Computed values

crystal & case & theory & remark & result \\
\hline
a free-standing (001) film of 4 cation layers cut from tetragonal (P42/nmc) ZrO2 & indexed on a 3.6 × 3.6 × 5.2 Å cell, in-plane lattice relaxed, with areas as cut, bare & LDA on r2SCAN+rVV10 geometries & not checked against measurements; the film left that phase as it relaxed, and what it became depends on the search & surface excess energy per unit area relative to the parent crystal, averaged over both sides 1.170 J m⁻²; E − E(bulk monoclinic P21/c) 526.7 meV per cation; magnitude of the vacuum potential step across the slab 0.00 eV \\
unsupported (101) nanosheet comprising 5 cationic layers of orthorhombic Pca21-Hf$_{0.5}$Zr$_{0.5}$O$_{2}$ & polar axis along c, alternating Hf and Zr planes, clean surfaces & LDA on r2SCAN+rVV10 geometries & not checked against measurements; includes the effect of the field from its faces' net charge; it may have no barrier to the lower form; only metastable & surface excess energy per unit area relative to the parent crystal, averaged over both sides 1.967 J m⁻²; E − E(bulk monoclinic P21/c) 947.1 meV per cation \\